r²SCAN+rVV10//rev-vdW-DF2 run on scission of AlH(CH₃)* into Al(CH₃)* and H* on γ-TiAl(110) terminated by Al (remark: this method puts whole depositions too far uphill; the slab's lower magnetic state isn't used) finished: reaction energy for separately adsorbed reactants and products = -0.59 eV
RPBE//r²SCAN+rVV10 run on monoclinic-phase WO₃(001) with no adsorbates, reaction SiMe3(NMe2) → SiMe3* + NMe2* (dissociative adsorption), A = 1.08 nm² per surface cell (remark: not checked against measurements; a structure isn't fully relaxed) finished: energy of reaction, from isolated reactants to product = 1.45 eV
optB88-vdW//rev-vdW-DF2 run on the reaction CH3CH* + O* → CH3C* + OH* on Rh(111) (remark: not checked against measurements) finished: reaction energy for separately adsorbed reactants and products = -0.50 eV
r²SCAN+rVV10//rev-vdW-DF2 run on dissociation of adsorbed SiCl₂N(CH₃)₂ into adsorbed N(CH₃)₂ and SiCl₂ on the Si-terminated TaSi₂(10-12) surface (remark: not checked against measurements) finished: reaction energy for separately adsorbed reactants and products = 0.33 eV
optB88-vdW//rev-vdW-DF2 run on surface reaction SiH₂F_ads → SiHF_ads + H_ads on single-crystal Ir(111) (remark: not checked against measurements) finished: reaction energy for separately adsorbed reactants and products = -1.01 eV
r²SCAN+rVV10//rev-vdW-DF2 run on surface reaction TaBr₂(ads) + H(ads) → TaBr(ads) + HBr(ads) on N-terminated ε-TaN(10-11) (remark: this method puts whole depositions too far uphill) finished: reaction energy for separately adsorbed reactants and products = 2.54 eV
RPBE//r²SCAN+rVV10 run on Mo(110) (clean surface), reaction EtSH → C2H5S* + H* (EtSH = ethanethiol), A = 1.12 nm² per cell (remark: not checked against measurements) finished: reaction energy with the products still adsorbed, referenced to the separated reactants = -2.44 eV
rev-vdW-DF2 run on dissociation of BH₂N(C(CH₃)(NCH(CH₃)₂))(CH(CH₃)₂)* into iPr-amd* and BH₂* on the Cu(111) surface, iPr-amd: N,N'-diisopropylacetamidinate (remark: not checked against measurements) finished: reaction energy for separately adsorbed reactants and products = 1.10 eV
RPBE//rev-vdW-DF2 run on breakdown of CHCOH already adsorbed on nickel (111) into COH* and CH* (remark: not checked against measurements) finished: reaction energy for separately adsorbed reactants and products = -0.02 eV
ωB97M-V//r²SCAN+rVV10 run on amorphous HfO₂ with 6.7 OH/nm², reaction [C6H13S]* + HfCp(NMe2)3 → NMe2* + [C6H13S]Hf(C5H5)(NMe2)2 (HfCp(NMe2)3 = (cyclopentadienyl)tris(dimethylamido)hafnium) at a full inhibitor layer of hexanethiol (bound by HexSH + OH* → C6H13S* + H2O; 4.2 per nm²), less one molecule per cell,, A = 1.19 nm² per cell (remark: not checked against measurements; one patch of a glass that a learned potential made) finished: reaction energy with the products still adsorbed, referenced to the separated reactants = -1.02 eV, net reaction energy with reactants and products at infinite separation = 0.06 eV
optB88-vdW//rev-vdW-DF2 run on reaction Ni(Cp)* → Ni(cyclo[CCHCHCHCH])* + H* on Al/Ni-terminated NiAl(110) (remark: this method puts whole depositions too far uphill) finished: reaction energy for separately adsorbed reactants and products = 1.09 eV
HSE06-D3(BJ)//r²SCAN+rVV10 run on otherwise H-passivated Si(001)-2×1 surface, reaction C2H5* → H* + C2H4(g) (β-hydride elimination; the group's β H atom goes to the Si atom that bore the alkyl) at the two atoms of one dimer (Si-C2H5 and Si-H), A = 2.36 nm² per surface cell (remark: not checked against measurements) finished: reaction energy to the separated products = 1.77 eV, energy change of reaction up to the adsorbed products = 1.57 eV, energy needed to release the adsorbed product into the gas phase = 0.20 eV
RPBE//r²SCAN+rVV10 run on clean TiN(100), reaction BH3 → BH2* + H* (dissociative adsorption), A = 1.16 nm² per surface cell (remark: not checked against measurements) finished: energy of reaction, from isolated reactants to product = -0.52 eV
r²SCAN+rVV10 run on otherwise clean germanium(001)-2×1 with one carbon atom bonded to the first atom as its dimer partner, reaction H* + H* → H2(g) (recombinative desorption) at neighbouring atoms of two dimers in one row (Ge-H and Ge-H), A = 2.56 nm² per surface cell (remark: not checked against measurements; a structure isn't fully relaxed; its electronic state is in doubt) finished: energy change of reaction up to the adsorbed products = 1.24 eV
rev-vdW-DF2//r²SCAN+rVV10 run on a-SiO₂ (1.4 free OH nm⁻²), etch step (*O)3Si(OH) + HF(g) → (*O)2SiF(OH) + *OH (HF breaking the Si-O back bond), initial coordination shell of the reacting Si: 4 O at 1.62, 1.64, 1.64 and 1.66 Å, scissile bond 1.64 Å, supercell area 1.45 nm² (remark: not checked against measurements; one patch of a glass that a learned potential made; one site of one small amorphous model; the surface is metastable, as it has a lower form) finished: ΔE_rxn from isolated reactants to product = -0.04 eV, E(product) − E(separated reactants) at the best site found = -1.98 eV
optB88-vdW//r²SCAN+rVV10 run on amorphous Al₂O₃ with 7.2 OH/nm², reaction O-H* + Mo(NMe2)4 → O-Mo(NMe2)3* + HNMe2 (Mo(NMe2)4 = tetrakis(dimethylamido)molybdenum) at a full inhibitor layer of acetylacetone (enol) (bound by Hacac + OH* → C5H7O2* + H2O; 3.6 per nm²), A = 1.11 nm² per cell (remark: not checked against measurements; a surface atom is drawn up, over an unknown barrier; one patch of a glass that a learned potential made; the slab has a lower form) finished: reaction energy with the products still adsorbed, referenced to the separated reactants = 1.08 eV, net reaction energy with reactants and products at infinite separation = -0.04 eV
ωB97M-V//r²SCAN+rVV10 run on α-AlF₃(01-12) with a single AlF₃ ad-unit, ligand transfer F* + BCl3 → Cl* + BFCl2, which hands Cl to the added Al atom (originally bonded to 5 F; already with 2 Cl in place of as many F), surface area of 1.92 nm² per cell (remark: not checked against measurements; other bonds change too) finished: final-state energy before desorption, relative to the separated reactants = -0.02 eV
optB88-vdW//rev-vdW-DF2 run on cleavage reaction N₂H₄(a) → 2 NH₂(a) on the NH-covered Ru(0001) facet (5.9 NH per square nanometre), in-plane cell area 1.02 nm² (remark: not checked against measurements; the layer rearranges into a lower form than its reference) finished: reaction energy for separately adsorbed reactants and products = -1.76 eV
optB88-vdW//rev-vdW-DF2 run on the reaction Co(CH3C(O)CHC(CH2)O)* → Co* + CH3C(O)CHC(CH2)O* on Al/Co-terminated CoAl(110) (remark: this method puts whole depositions too far uphill; the program warned about an electronic state) finished: reaction energy for separately adsorbed reactants and products = 0.03 eV
optB88-vdW//rev-vdW-DF2 run on loss of one H atom from adsorbed HN(CH₃)₂ to the Ni/Si-terminated NiSi(111) surface, leaving N(CH₃)₂* and H* (remark: not checked against measurements) finished: reaction energy for separately adsorbed reactants and products = -0.38 eV
optB88-vdW//rev-vdW-DF2 run on step in which adsorbed Rh(CH₃)Cl₂ and adsorbed H react to give adsorbed RhCl₂ and adsorbed CH₄ on Al/Rh-terminated RhAl(110) (remark: this method puts whole depositions too far uphill) finished: reaction energy for separately adsorbed reactants and products = -0.55 eV
r²SCAN+rVV10//rev-vdW-DF2 run on the reaction Mo((CH3)3CN)2(N(CH3)2)* → Mo((CH3)3CN)(N(CH3)2)* + (CH3)3CN* on Si-terminated Mo3Si(110) (remark: this method puts whole depositions too far uphill) finished: reaction energy for separately adsorbed reactants and products = -0.54 eV
RPBE//rev-vdW-DF2 run on loss of one H atom from adsorbed CH₂CC to the Co/Si-terminated CoSi(100) surface, leaving CHCC* and H* (remark: not checked against measurements) finished: reaction energy for separately adsorbed reactants and products = 0.35 eV
RPBE//rev-vdW-DF2 run on bond cleavage in Mo(OH)Cl₄* yielding MoOCl₄* and H* on the Mo/N-terminated (001) facet of β-phase Mo₂N (remark: this method puts whole depositions too far uphill) finished: reaction energy for separately adsorbed reactants and products = -0.38 eV
optB88-vdW//rev-vdW-DF2 run on elementary step Al(C₂H₅)F* → AlF* + C₂H₅* on IrAl(110) with mixed Al/Ir termination (remark: this method puts whole depositions too far uphill) finished: reaction energy for separately adsorbed reactants and products = 0.07 eV
rev-vdW-DF2 run on reaction Ti(N(CH3)2)2(Cp)* → Ti(N(CH3)2)2* + (Cp)* on Si-terminated TiSi(210) (axes b < c < a) (remark: this method puts whole depositions too far uphill) finished: reaction energy for separately adsorbed reactants and products = 0.22 eV
rev-vdW-DF2 run on the reaction CH3CH2CH2CH* → CH3CH2CH2C* + H* on Al-terminated RuAl(100) (remark: not checked against measurements) finished: reaction energy for separately adsorbed reactants and products = 0.73 eV